Computed values

Crystal; Case; Theory; Remark; Thermochemical threshold energy at 0 K [eV]
gas-phase dissociative ionization e⁻ + Cu(OMe)2 → Cu(OMe)⁺ + OCH3 + 2 e⁻; -; PBE0-D3(BJ)//ωB97X-D3(BJ); not checked against measurements; 10.82
gas-phase ion-pair formation e⁻ + nPrCHO → CH2CHO⁻ + C2H5⁺ + e⁻; parent molecule: butanal; PBE0-D3(BJ)//ωB97X-D3(BJ); not checked against measurements; 9.78
polar dissociation of an isolated BH2(AsH3) molecule to BH2⁻ and AsH3⁺ by electron impact; -; CCSD(T)//ωB97X-D3(BJ); "not checked against measurements; a ground state's spin is unsure; the neutral has a lower form"; 10.47
gas-phase dissociative electron attachment e⁻ + Al(vinyl)Cl2 → AlCl2⁻ + C2H3; -; B2GP-PLYP-D3(BJ)//ωB97X-D3(BJ); not checked against measurements; 1.67
electron-impact dissociative attachment of TiF2(NH3) gas forming TiF(NH3) and F⁻; -; r²SCAN-D4//ωB97X-D3(BJ); "not checked against measurements; a ground state's spin is unsure"; 3.33
electron-impact dissociative attachment of CF3COF gas forming CF3CO and F⁻; parent molecule: trifluoroacetyl fluoride; PBE0-D3(BJ)//ωB97X-D3(BJ); not checked against measurements; 1.81
gas-phase dissociative electron attachment e⁻ + SnMeI3 → SnI3 + CH3⁻; -; ωB97M-V//ωB97X-D3(BJ); not checked against measurements; 2.60
gas-phase dissociative ionization e⁻ + RhCp(CO)(PF3) → RhCp(CO)⁺ + PF3 + 2 e⁻; -; PBE0-D3(BJ)//ωB97X-D3(BJ); not checked against measurements; 9.21
the gas-phase dissociative ionization e⁻ + SiF → Si⁺ + F + 2 e⁻; -; PBE0-D3(BJ)//ωB97X-D3(BJ); not checked against measurements; 14.14
gas-phase dissociative ionization e⁻ + SiH3(NHMe) → SiH3⁺ + NHMe + 2 e⁻; -; B2GP-PLYP-D3(BJ)//ωB97X-D3(BJ); not checked against measurements; 12.06
the gas-phase ion-pair formation e⁻ + CoCl → Co⁺ + Cl⁻ + e⁻; -; B2GP-PLYP-D3(BJ)//ωB97X-D3(BJ); "not checked against measurements; the double hybrid and the other functionals disagree; spin-contaminated; an electronic state is unsure"; 7.15
gas-phase ion-pair formation e⁻ + SnH2(NMe2) → SnH(NMe2)⁺ + H⁻ + e⁻; -; B2GP-PLYP-D3(BJ)//ωB97X-D3(BJ); not checked against measurements; 8.61
the gas-phase dissociative electron attachment e⁻ + BH2(OH2) → BH(OH2) + H⁻; -; ωB97M-V//ωB97X-D3(BJ); "not checked against measurements; a structure keeps a stray imaginary mode; the neutral has a lower form"; 2.93
the gas-phase dissociative electron attachment e⁻ + ZrCl3(OSiMe3) → ZrCl3⁻ + OSiMe3; -; PBE0-D3(BJ)//ωB97X-D3(BJ); "not checked against measurements; a ground state's spin is unsure"; 4.37
the gas-phase dissociative ionization e⁻ + InMe(nBu) → InMe + nBu⁺ (rearranged) + 2 e⁻; -; PBE0-D3(BJ)//ωB97X-D3(BJ); not checked against measurements; 7.96
gas-phase dissociative electron attachment e⁻ + IrCp(py) → Ir(py) + Cp⁻; py: pyridine; ωB97M-V//ωB97X-D3(BJ); not checked against measurements; 3.32
process ClOF(g) + e⁻ → ClO(g) + F⁺(g) + 2e⁻; -; r²SCAN-D4//ωB97X-D3(BJ); not checked against measurements; 19.21
the gas-phase ion-pair formation e⁻ + AlHMe2 → AlHMe⁺ + CH3⁻ + e⁻; -; r²SCAN-D4//ωB97X-D3(BJ); not checked against measurements; 10.12
the gas-phase dissociative electron attachment e⁻ + ZnEt(NHMe) → Zn(NHMe) + C2H5⁻; -; B2GP-PLYP-D3(BJ)//ωB97X-D3(BJ); not checked against measurements; 3.25
gas-phase dissociative electron attachment e⁻ + SiMe(NH2) → SiMe⁻ + NH2; -; r²SCAN-D4//ωB97X-D3(BJ); not checked against measurements; 3.32
gas-phase dissociative electron attachment e⁻ + BMe2(iPr) → BMe(iPr)⁻ + CH3; -; r²SCAN-D4//ωB97X-D3(BJ); not checked against measurements; 4.12
gas-phase ion-pair formation e⁻ + VCl3(NMe2) → VCl2(NMe2)⁺ + Cl⁻ + e⁻; -; PBE0-D3(BJ)//ωB97X-D3(BJ); not checked against measurements; 7.82
the gas-phase ion-pair formation e⁻ + PMe2Ph → PMePh⁺ + CH3⁻ + e⁻; -; ωB97M-V//ωB97X-D3(BJ); not checked against measurements; 10.06
gas-phase dissociative ionization e⁻ + MoO2(OMe)2 → MoO(OMe)2⁺ + O + 2 e⁻; -; r²SCAN-D4//ωB97X-D3(BJ); not checked against measurements; 13.88
GaHCl⁺ + F + 2e⁻ channel in electron ionization of gaseous GaHFCl; -; B2GP-PLYP-D3(BJ)//ωB97X-D3(BJ); not checked against measurements; 12.94
the gas-phase dissociative electron attachment e⁻ + CF3COF → CF3⁻ + FCO; parent molecule: trifluoroacetyl fluoride; r²SCAN-D4//ωB97X-D3(BJ); not checked against measurements; 2.05
gas-phase dissociative ionization e⁻ + ZnH(iPr) → ZnH + iPr⁺ + 2 e⁻; -; B2GP-PLYP-D3(BJ)//ωB97X-D3(BJ); not checked against measurements; 9.96
dissociative electron capture by Ir(OAc) to form Ir + OAc⁻ in the gas phase; -; CCSD(T)//ωB97X-D3(BJ); "not checked against measurements; a ground state's spin is unsure"; -0.06
gas-phase dissociative electron attachment e⁻ + nHexNH2 → CH3CH2CH2CH2CH2CH2 + NH2⁻; parent molecule: hexylamine; r²SCAN-D4//ωB97X-D3(BJ); not checked against measurements; 2.73
gas-phase dissociative ionization e⁻ + InMe2(NCO) → InMe(NCO)⁺ + CH3 + 2 e⁻; -; CCSD(T)//ωB97X-D3(BJ); not checked against measurements; 9.69
gas-phase dissociative electron attachment e⁻ + AlH2(tBu) → AlH2⁻ + tBu; -; B2GP-PLYP-D3(BJ)//ωB97X-D3(BJ); not checked against measurements; 1.93
gas-phase dissociative ionization e⁻ + ZrCl3(OiPr) → ZrCl2(OiPr) + Cl⁺ + 2 e⁻; -; B2GP-PLYP-D3(BJ)//ωB97X-D3(BJ); not checked against measurements; 17.95